DFT results

compound  symmetry  case  theory  remark  result  lab value
rhombohedral Mg2ZrSiO6  R3, #146  -  r²SCAN  doubtful  hole mass (harmonic mean over directions) 2.598 m_e  -
Na3AsSe3  R3c  on the lattice of Ag3AsSe3  PBEsol  -  hole mass (harmonic mean over directions) 1.945 m_e  -
ringwoodite (Mg2SiO4)  -  -  PBEsol  doubtful  hole mass (harmonic mean over directions) 2.746 m_e  -
monoclinic Mg2GeTiO6  Cc, #9  lattice fixed to that of Mg2GeSiO6  PBE  -  hole mass (harmonic mean over directions) 3.232 m_e  -
SnSi7C8  P3m1  -  r²SCAN  -  hole mass (harmonic mean over directions) 0.608 m_e  -
BaCaF4  R-3m  +0.75% biaxial strain in the (11-20) plane  PBE  doubtful  hole mass (harmonic mean over directions) 3.667 m_e  -
CuAu-ordered AlInAs2  P-4m2  +0.8% uniaxial strain along [110]  GLLB-SC  -  hole mass (harmonic mean over directions) 0.171 m_e  -
monoclinic ScAlN2  Cm, #8  +1.5% uniaxial strain parallel to [001]  PBEsol  doubtful  hole mass (harmonic mean over directions) 2.086 m_e  -
rhombohedral Ge7SeTe6  R3, #146  (0001)-plane biaxial strain: -1.2%  PBEsol  -  hole mass (harmonic mean over directions) 0.126 m_e; energy relative to the unstrained cell 2.310 meV/atom; mean in-plane stress, positive in tension -1.196 GPa  -
rhombohedral Al5PAs4  R3m, #160  (0001)-plane biaxial strain: -0.5%  vdW-DF-cx  -  hole mass (harmonic mean over directions) 0.274 m_e; energy relative to the unstrained cell 0.580 meV/atom; mean in-plane stress, positive in tension -0.830 GPa  -
Y2Al3BN6  Cm  -  LDA  -  hole mass (harmonic mean over directions) 1.087 m_e  -
4H-SiC  -  (0001)-plane biaxial strain: -1.6%  PBE  -  hole mass (harmonic mean over directions) 0.717 m_e; energy relative to the unstrained cell 10.99 meV/atom; mean in-plane stress, positive in tension -9.925 GPa  unstrained SiC (4H, P63mc): hole mass 1 m_e (300 K)
monoclinic InGa2N3  Cm, #8  (100)-plane biaxial strain: +2%  PBE  -  hole mass (harmonic mean over directions) 0.171 m_e; energy relative to the unstrained cell 8.540 meV/atom; mean in-plane stress, positive in tension 5.217 GPa  -
NaBiTe2  I41/amd  -  r²SCAN  doubtful  hole mass (harmonic mean over directions) 0.723 m_e  -
rhombohedral LaAlO3  R-3, #148  -  WC  doubtful  hole mass (harmonic mean over directions) 1.849 m_e  -
trigonal Rb4TiPtCl12  P-3m1, #164  -  PBEsol  -  hole mass (harmonic mean over directions) 2.775 m_e  -